{"compound": "amorphous TiO2 with 4.1 OH per nm²", "system": "tricarbonyl(trimethylenemethane)ruthenium adsorbed, 1.46 nm² cell", "method": "transition-state theory on ωB97M-V//r2SCAN+rVV10", "remark": "not checked against measurements; one patch of a glass that a learned potential made", "Arrhenius activation energy of molecular desorption (250 °C) [eV]": 0.76, "log10 of the rate constant of molecular desorption in s⁻¹ (150 °C)": 8.1, "log10 of the rate constant of molecular desorption in s⁻¹ (250 °C)": 9.9, "log10 of the rate constant of molecular desorption in s⁻¹ (350 °C)": 11.0, "log10 of the rate constant of molecular desorption in s⁻¹ (450 °C)": 11.8}
{"compound": "amorphous Si3N4 with surface densities of 4.3 NH2 and 4.3 NH per nm²", "system": "(ethylcyclopentadienyl)(pyrrolyl)ruthenium adsorbed on a full inhibitor layer of acetic acid (bound by AcOH + NH2* → C2H3O2* + NH3; 4.3 per nm²), less one molecule per cell,, 1.16 nm² supercell", "method": "transition-state theory on optB88-vdW//r2SCAN+rVV10", "remark": "not checked against measurements; one patch of a glass that a learned potential made; the slab has a lower form; with estimated vibrations", "Arrhenius activation energy of molecular desorption (250 °C) [eV]": 1.13, "log10 of the rate constant of molecular desorption in s⁻¹ (150 °C)": 4.5, "log10 of the rate constant of molecular desorption in s⁻¹ (250 °C)": 7.1, "log10 of the rate constant of molecular desorption in s⁻¹ (350 °C)": 8.8}
{"compound": "bare (0001) face of ruthenium", "system": "dichlorobis(cyclopentadienyl)hafnium adsorbed on a full inhibitor layer of bis(dimethylamino)dimethylsilane (bound by SiMe2(NMe2)2 → SiC6H17N2* + ½ H2; 1.9 per nm²), 1.57 nm² supercell", "method": "transition-state theory on optB88-vdW//r2SCAN+rVV10", "remark": "not checked against measurements; with estimated vibrations", "Arrhenius activation energy of molecular desorption (250 °C) [eV]": 0.69, "log10 of the rate constant of molecular desorption in s⁻¹ (150 °C)": 9.4, "log10 of the rate constant of molecular desorption in s⁻¹ (250 °C)": 11.0, "log10 of the rate constant of molecular desorption in s⁻¹ (350 °C)": 12.0}
{"compound": "bare (110) face of tungsten", "system": "HfCl4 adsorbed on a full inhibitor layer of trimethylamine (bound by NMe3 → C3H8N* + ½ H2; 3.4 per nm²), 1.48 nm² supercell", "method": "transition-state theory on r2SCAN+rVV10", "remark": "not checked against measurements; it binds more strongly between the inhibitors; rates may be too high at low temperature; with estimated vibrations", "Arrhenius activation energy of molecular desorption (250 °C) [eV]": 0.40, "log10 of the prefactor of molecular desorption in s⁻¹ (250 °C)": 16.5, "log10 of the rate constant of molecular desorption in s⁻¹ (150 °C)": 11.6, "log10 of the rate constant of molecular desorption in s⁻¹ (250 °C)": 12.6}